Simulation summary

| Compound | Symmetry | Case | Functional | Result |
|---|---|---|---|---|
| Ir2HfLa | #63 | - | r2SCAN+rVV10 | D_calc 14.24 g/cm3; energy above the convex hull of competing phases 48 meV per atom; E_coh 7.37 eV per atom; density of states at the Fermi level 0.53 per eV per atom |
| Cu2Ni2CsSe2 | #65 | - | GGA-PBE | D_calc 6.31 g/cm3; energy above the convex hull of competing phases 75 meV per atom; E_coh 3.57 eV per atom; density of states at the Fermi level 0.53 per eV per atom |
| Ba2BiSb2 | Immm | - | GGA-PBE | D_calc 6.44 g/cm3; energy above the convex hull of competing phases -13 meV per atom; E_coh 3.19 eV per atom; density of states at the Fermi level 0.46 per eV per atom |
| CuNiSb2 | #164 | - | r²SCAN | D_calc 8.31 g/cm3; energy above the convex hull of competing phases 14 meV per atom; E_coh 3.54 eV per atom; density of states at the Fermi level 0.35 per eV per atom |
| W4NaP5 | #194 | non-spin-polarized | GGA-PBE | D_calc 9.55 g/cm3; E_coh 5.64 eV per atom; density of states at the Fermi level 0.30 per eV per atom |
| AcTe | Fm-3m | - | r²SCAN | D_calc 7.82 g/cm3; energy above the convex hull of competing phases -87 meV per atom; E_coh 4.66 eV per atom; density of states at the Fermi level 0.63 per eV per atom |
| Cd3ZnTe4 | P-43m | - | r2SCAN+rVV10 | D_calc 5.55 g/cm3; E_coh 2.36 eV per atom |
| LuSb2O4Cl | #90 | non-spin-polarized | r²SCAN | D_calc 6.60 g/cm3; E_coh 4.96 eV per atom |